Crystal & Space group & System & Theory & Remark & Result \\
\hline
m-HfO2 & - & interstitial N atom next to a Zr dopant on a Hf site, charge +3, C1 symmetry, local vibrational mode: the 2nd highest of 2 & RPBE at r²SCAN's lattice & its lab check passed, but had no case like this; the structure may be metastable in r2SCAN; may lie within the host's longitudinal optical band & harmonic wavenumber (96-site cell, one k-point) 833 cm-1 \\
thermal ALD of Ru on Ru(0001) from [RuCl2(CO)3]2, then Si2H6 & - & doses: 10 Pa for 2 s then 100 Pa for 10 s, with 5 s purges & a mean-field microkinetic model on rev-vdW-DF2 (worse than guessing on published processes) & this model missed its lab check; the model has no sink for the precursor's carbon, so any that stays limits growth; some by-products' volatility is assumed; by-products leave only because the model's crowding weakens their binding; self-limited growth, with solid Ru2Si3 favoured & net Ru growth per cycle (100 °C) 9.3 atoms/nm² \\
am-InGaZnO4 & - & O atom (bonded to 1 In, 1 Ga and 1 Zn; 2.74 Å from the defect) at interstitial H (charge -1; as H on metal; nearest metals In at 1.8 Å, Zn at 2.0 Å, In at 2.2 Å, In at 2.7 Å and Zn at 2.8 Å) & r²SCAN & such values missed their lab check; a learned potential made the glass; usually not the lowest form at this charge & quadrupole coupling C_Q of ¹⁷O 4.89 MHz; field-gradient asymmetry η 0.28 \\
chlorine-functionalized SiO2(101) in the α-cristobalite phase with 4.9 Cl per nm² & - & (dimethylamino)trimethylsilane adsorbed, 1.63 nm² cell, gas at 10 Pa & transition-state theory on ωB97M-V//r²SCAN+rVV10 & not checked against measurements & log10 of the equilibrium fractional coverage by the intact molecule, ignoring reactions (250 °C) -8.8 \\
bixbyite In2O3 & - & Zn dopant on an In site, on the 24d site with 6 O neighbours at a mean 2.19 Å & DD-RSH-CAM & the host's gap may be too wide; this method missed its lab check & transition level above valence band (+2/+1) 1.75 eV; transition level below conduction band (+2/+1) 1.92 eV; transition level above valence band (+1/-1) 2.01 eV; transition level below conduction band (+1/-1) 1.66 eV \\
rearranged form of bare C54-TiSi2(001), after adsorbing 5.1 Cl per nm² & - & reaction Cl(g) → Cl(surface), 1.57 nm² cell & r²SCAN+rVV10 & not checked against measurements; a rebuilt layer, which a real surface needn't reach & mean reaction energy (from zero up to this coverage) -4.10 eV \\
molecule of O2 occupying an interstice in an amorphous oxide of In and Zn in the atomic ratio 1:3 & - & charge 0, as a triplet O2 molecule, with O bonded to Zn at 2.36 Å, and O bonded to Zn at 2.31 Å & r²SCAN & a learned potential made the glass & O-O bond length 1.229 Å; highest harmonic wavenumber of the defect's atoms, with the host held 1377 cm-1; mean Bader charge of that O -0.14 e \\
Ti(NH3)F adsorbed on the N/Ti-terminated TiN(100) surface & - & - & r²SCAN+rVV10//rev-vdW-DF2 & the same calculation in rev-vdW-DF2 missed its lab check & formation energy (against Ti(s), HF(g), NH3(g) and H2(g)) -1.93 eV \\
Cu(111) (clean surface) & - & reaction Hf(NEtMe)4 → C12H31HfN4* + H* (by C-H scission; Hf(NEtMe)4 = tetrakis(ethylmethylamido)hafnium) at a full inhibitor layer of butanethiol (bound by BuSH → C4H9S* + ½ H2; 6.1 per nm²), less one molecule per cell,, 1.48 nm² cell, gas at 10 Pa & transition-state theory on r²SCAN+rVV10 & not checked against measurements; a surface atom is drawn up, over an unknown barrier; an unconfirmed saddle; with estimated vibrations & log10 of the reverse rate constant in s⁻¹ (250 °C) 9.5 \\
gas-phase dissociative ionization e⁻ + PhEt → C8H9⁺ (SMILES C[CH]c1ccccc1) + H + 2 e⁻ & - & parent molecule: ethylbenzene & PBE0-D3(BJ)//ωB97X-D3(BJ) & - & thermochemical threshold energy at 0 K 10.32 eV \\
amorphous mixed oxide of indium, gallium and zinc in the atomic proportions 3:1:2 & - & O atom (bonded to 3 In and 1 Zn; 2.43 Å from the defect) at interstitial H (charge -1; as H on metal; nearest metals In at 1.8 Å, In at 2.0 Å, In at 2.8 Å, In at 3.0 Å and In at 3.4 Å) & HSE06 on r²SCAN geometries & such values missed their lab check; a learned potential made the glass; usually not the lowest form at this charge; includes a lasting rearrangement of the glass & quadrupole coupling C_Q of ¹⁷O -1.32 MHz \\
structurally amorphous Mo54Si36C10 & - & melt-quenched & LDA on PBEsol geometries & a learned potential made the glass & density of states at the Fermi level 0.57 states/(eV atom) \\
hexagonal La2O3 & No. 164 & vanadium dopant on a La site & r²SCAN & - & unpaired electrons (charge +2) 0.0; unpaired electrons (charge +1) 1; unpaired electrons (charge 0) 2; unpaired electrons (charge -1) 3; unpaired electrons (charge -2) 4; unpaired electrons (charge -4) 4 \\
amorphous Al2O3 with 7.2×10¹⁴ OH/cm² & - & full inhibitor layer of 1,2-ethanedithiol (bound by ethanedithiol + OH* → C2H5S2* + H2O), 1.11 nm² cell, 2.7 molecules per nm² & rev-vdW-DF2//r²SCAN+rVV10 & r2SCAN+rVV10 missed its lab check on layers' densities and losses; one patch of a glass that a learned potential made; the full layer is unfavourable at 200 °C and 100 Pa; the slab has a lower form & mean reaction energy per molecule -0.12 eV; reaction energy of putting back the most weakly held molecule 0.12 eV \\
CH3NHCCH2(a) → CH2CNHCH2(a) + H(a) on the Ni(111) facet & - & - & optB88-vdW//rev-vdW-DF2 & the same calculation in rev-vdW-DF2 missed its lab check & activation barrier from the adsorbed reactant 0.95 eV \\
amorphous oxide of In and Ga in the atomic ratio 3:1 & - & O atom (bonded to 3 In and 1 Ga; to 2 In and 1 Ga without the defect; 3.52 Å from the defect) at interstitial H (charge -1; as a hydroxyl; nearest metals In at 2.7 Å, In at 2.7 Å, In at 2.7 Å, Ga at 2.8 Å and In at 3.2 Å) & HSE06 on r²SCAN geometries & such values missed their lab check; a learned potential made the glass; metals trap two of the electrons, and in HSE06 such forms are almost never as stable as charge +1; includes a lasting rearrangement of the glass & quadrupole coupling C_Q of ¹⁷O -4.21 MHz \\
W(110) (clean surface) & - & reaction C6H13S* + H2O → HexSH + OH* at a full inhibitor layer of hexanethiol (bound by HexSH → C6H13S* + ½ H2; 6.1 per nm²), 1.48 nm² cell & optB88-vdW//r²SCAN+rVV10 & r2SCAN+rVV10 missed its lab check on layers' densities and losses; a higher saddle may lie on the way; an unconfirmed saddle; the reference surface relaxed to a lower form; the saddle may be that of another motion & transition-state energy (relative to the separated reactants) 0.70 eV \\
zero-bias junction of w-Al0.67Sc0.33N(0001) with Ti-terminated TiN(111) on both sides & - & 8 cation planes thick, ordered alloy with zigzag chains of the rarer cation, rock-salt TiN strained to fit the film, single domain, with 1/3 N added for each outermost cation at its top interface & TASK on r²SCAN+rVV10 geometries & not checked against measurements; the electrode is strained by up to 5.6%; an interface reacted; carriers spilled into the film in r2SCAN+rVV10, so barriers and fields reflect a pinned band edge, not the interface; such voltages were far off in lab checks, mostly with the wrong sign & built-in voltage (top electron barrier minus bottom, at zero displacement field) -0.58 V \\
AlH2[CH3C(NCH3)2] adsorbed on Al/Ni-terminated NiAl(110) & - & Me-amd: N,N'-dimethylacetamidinate & detailed balance with unit sticking on r²SCAN+rVV10//rev-vdW-DF2 & the same calculation in rev-vdW-DF2 missed its lab check on binding energies & log10 of the desorption rate constant in s⁻¹ (200 °C) -9.7; log10 of the desorption rate constant in s⁻¹ (300 °C) -5.0; log10 of the desorption rate constant in s⁻¹ (400 °C) -1.7 \\
GaAs (F-43m) with Cd on 6.25% of the Ga sites (1.4×10²¹ cm⁻³) & - & periodic array of neutral dopants, at the undoped r2SCAN lattice, no spin-orbit coupling & r²SCAN & not checked against measurements & dopant scattering potential for holes (rms matrix element times cell volume, between states 0.78 Å⁻¹ apart and 0.29 eV from the band edge) 93 eV Å³ \\
orthorhombic Hf0.5Zr0.5O2 between W(001) electrodes with 6.0 more O per nm² & - & W atom (bonded to 1 O at 1.85 Å and 7 W at 2.62 to 3.23 Å; 3.1 Å from the defect's centre; in the electrode's outer plane that the polarization points away from) at F on O's site (1.9 Å into the orthorhombic Hf0.5Zr0.5O2 from the electrode's outer plane that the polarization points away from) in a stack & r²SCAN ΔSCF & atoms' shifts narrowly missed their lab check; one small model of the interface; the stack has a lower, rebuilt form & core-level W 4f binding-energy shift (relative to the same atom without the defect) -0.24 eV \\
gas-phase reaction TaCl4(NMe2) → TaHCl4 + MeN=CH2 & - & - & PBE0-D3(BJ) & not checked against measurements & reaction enthalpy at 298 K 216.1 kJ/mol; reaction entropy at 298 K and 1 bar 164 J/(mol K) \\
O vacancy near the amorphous SiO2/amorphous InGaZnO4 interface (model 2) & - & 5.3 Å into the amorphous SiO2 from interface 2, total charge 0, reaction: Si-Si + H2 → Si-H + H-Si & HSE06 & one path at one site in one model; may include a change elsewhere in the stack; not checked against measurements & energy of the initial state relative to the neutral site alone and H2 in the gas -0.02 eV; energy of the transition state relative to the neutral site alone and H2 in the gas 1.59 eV; energy of the final state relative to the neutral site alone and H2 in the gas -1.90 eV \\
(2×1) reconstruction of clean Si(001) & - & band of the rock of AsH2 bonded to Si (one mode per cell) at the reacting site after the step AsH3(g) → AsH2* + H* (at the two atoms of one dimer (bare Si and bare Ge)), 2.4 nm² cell & PBEsol & not checked against measurements; the product may have lower forms; rough, from few k-points & infrared intensity (per cell, summed over both in-plane directions) 56 km/mol \\
the 180° domain wall on (010) in polar orthorhombic (Pca21) Hf0.5Zr0.5O2 & - & with the tetragonal pattern reversed and the polar layers shifted by half a cell, cations ordered in planes that alternate along c, at -3% biaxial strain across the polar axis & HSE06 on r²SCAN+rVV10 geometries & not checked against measurements & wall energy 232.5 mJ/m²; barrier for the whole wall to move one step (with oxygen staying in its cation tetrahedron) 301.3 mJ/m² \\
SiC & No. 186 & titanium substituting for silicon at a double Shockley-type stacking fault on (0001), (6,2) in Zhdanov notation,, 4H polytype, Zhdanov numbers counted towards the Si face, charge 0 & r²SCAN (VASP) & - & relaxation volume (far from the fault) 5.3 Å³ \\
amorphous oxide of Ga and Zn in the atomic ratio 1:1 & - & O atom (bonded to 3 Ga at 1.85 to 1.87 Å), defect-free, quenched sample 2 & r²SCAN & such values missed their lab check; a learned potential made the glass & quadrupole coupling C_Q of ¹⁷O 4.82 MHz; field-gradient asymmetry η 0.65 \\
pristine W(110) compared with an amorphous Si3N4 surface carrying 4.3 NH2 and 4.3 NH groups per nm² & - & initial uptake of MoCl5 after the inhibitor acetic acid (100 Pa; a full layer wherever it stays), precursor at 10 Pa & transition-state theory on r²SCAN+rVV10 (no better than guessing on published processes) & this method missed its lab check on sticking probabilities; first steps on ideal surfaces, not a film's selectivity; one patch of a glass that a learned potential made; the limits are for a further step that takes 1 s or no time; the slab has a lower form; this approach missed its lab check on selectivity; uptake on Si3N4 is rough; uptake on W(110) may be too low & lower limit of log10 of the uptake rate on W(110) over that on Si3N4 (250 °C) -14.7; upper limit of log10 of the uptake rate on W(110) over that on Si3N4 (250 °C) 2.2 \\
an extra O atom in amorphous TiN & - & in one cell, at the highest saddle of the easiest endless path, with nearby atoms Ti 1.90, Ti 1.95, Ti 1.97, Ti 2.13 Å away, without zero-point energy & PBEsol on rescaled r²SCAN geometries & not checked against measurements; for H in metallic glasses such barriers are mostly above the measured ones; a learned potential made the glass & activation energy of permeation (per atom, from triplet O2 gas) -1.41 eV \\
gaseous AsHCl2 & - & - & PBE0-D3(BJ) & - & As-H distance (centre to ligand) 1.527 Å; As-Cl distance (centre to ligand) 2.175 Å; intrinsic atomic orbital charge on the central As 0.59 e; Bader charge on the central As 1.21 e \\
the gas-phase reaction Nb(NMe2)5 → NbH(NMe2)4 + MeN=CH2 & - & - & transition-state theory on CCSD(T)//PBE0-D3(BJ) & not checked against measurements; the saddle lies below the separated products & log10 of the high-pressure rate constant in s⁻¹ (200 °C) -3.0; log10 of the high-pressure rate constant in s⁻¹ (300 °C) -0.2; log10 of the high-pressure rate constant in s⁻¹ (400 °C) 1.8 \\
a free-standing (0001) film of 7 cation layers cut from wurtzite (P63mc) AlN & - & 2×2 cell, with 3 × (OH⁻ added on the positive face and H⁺ added on the negative face) per 33 Å² cell & r²SCAN+rVV10 & not checked against measurements & surface stress along the cell's 6.20 Å edge (positive if tensile) 2.90 N/m; surface stress perpendicular to the cell's 6.20 Å edge (positive if tensile) 3.07 N/m; magnitude of the shear surface stress along the cell's 6.20 Å edge 0.29 N/m \\